Calculated properties

Crystal & Space group & Case & Method & Remark & Specific surface energy [J/m^2] \\
\hline
Cs2 F4 O2 W1(010) slab & C2/m & 6.1 Å film & r2SCAN & - & 0.2 \\
Ca$_{5}$Pd$_{4}$Au intermetallic & P4/mmm & (110) facet, 9.9 Å film & r2SCAN & - & 0.8 \\
Fr$_{2}$NiCl$_{6}$ (francium nickel chloride) & Fm$\bar{3}$m & (110) facet, 10.9 Å film & r²SCAN+rVV10 & - & 0.2 \\
NbV2Ga2 & C2/m & (001) surface, 4.8 Å film & HSE03 & doubtful: it includes the strain energy of another functional's geometry & 1.6 \\
IrB2 & Pmmn & (100) surface, 7.8 Å film & WC & doubtful: it includes the strain energy of another functional's geometry & 2.1 \\
Ti5CrRh4 & P4/mmm & (110) surface, 8.4 Å film & PBEsol & - & 2.3 \\
MgIrZn intermetallic & I4mm & (110) facet, 13.3 Å film & r²SCAN+SOC & doubtful: it includes the strain energy of another functional's geometry & 1.6 \\
LuBiO$_{4}$ (lutetium bismuth oxide) & C2/c & (010) facet, 5.5 Å film & HSEsol+SOC & doubtful: it includes the strain energy of another functional's geometry & 1.3 \\
Ca$_{4}$IrZn intermetallic & C2/c & (001) facet, 8.2 Å film & r2SCAN & doubtful: it includes the strain energy of another functional's geometry & 0.8 \\
TiNbVSn intermetallic & F$\bar{4}$3m & (110) facet, 6.8 Å film & SevenNet-l3i5 (machine-learned potential) & - & 1.2 \\
ordered In$_{0.5}$Ga$_{0.5}$O(11$\bar{2}$0) slab & R$\bar{3}$m & 6.0 Å film & HSE06 & doubtful: it includes the strain energy of another functional's geometry & 1.2 \\
Sr2MnO3F & P4/nmm & (100) surface, 5.7 Å film & optB88-vdW & not the ground state; doubtful: it includes the strain energy of another functional's geometry & 1.1 \\
MgAgCu$_{2}$ intermetallic & I$\bar{4}$m2 & (100) facet, 3.8 Å film & HSE06 & doubtful: it includes the strain energy of another functional's geometry & 1.0 \\
FeCo$_{2}$Ni intermetallic & P4mm & (110) facet, 5.2 Å film & HISS & doubtful: it includes the strain energy of another functional's geometry & 1.5 \\
NbAu4 & I4/m & (110) surface, 13.5 Å film & PET-OMat-S (machine-learned potential) & - & 1.0 \\
Y$_{4}$ScAg$_{5}$ intermetallic & P4/mmm & (110) facet, 7.4 Å film & HSE06 & doubtful: it includes the strain energy of another functional's geometry & 1.1 \\